Calculated properties

When Li3BiS3 (space group R3c, #161) is calculated with PBEsol, the theoretical E_gap is 2.5 eV. We ran r2SCAN on KAgO (space group I4/mmm, #139) and found that its theoretical E_gap is 1.8 eV. We ran PBE0@PBE on Li2PdO2 (space group Immm, #71) (-2.25% axial strain along [010] at fixed cross-section) and found that its theoretical E_gap is 3.9 eV. We ran B3PW91 on SiGe (space group Pmna, #53) (+4.5% [100]/[010] shear strain) and found that its theoretical E_gap is 1.2 eV. Experimentally, Si0.5Ge0.5 (alloy, amorphous) has an optical gap of 1.45 eV (film, hydrogenated a-Si,Ge:H, about 50 at.% Ge, glow discharge, Tauc plot). We ran HSE06 on LuNbO4 (space group I4_1/amd, #141) and found that its theoretical E_gap is 5.6 eV. When In3AlO6 (space group R3, #146) (-0.8% uniaxial deformation along [0001]) is calculated with HSE06@PBE, the theoretical E_gap is 3.1 eV. We ran PBE+D3(BJ) on VNbS2Se2 (space group P-6m2, #187) (at 1.5 GPa) and found that its theoretical E_gap is 0.0 eV. When V2InC (space group P6_3/mmc, #194) (ε_biax = +3% in the (0001) plane) is calculated with LDA, the theoretical E_gap is 0.0 eV.